With DFT (LDA), we obtain for Mn6IrNiN2 in P4/mmm an a-axis length of 3.658 Å, a c-axis lattice parameter of 7.307 Å, a calculated density of 10.34 g/cc and a ⟨d_NN⟩ of 1.973 Å.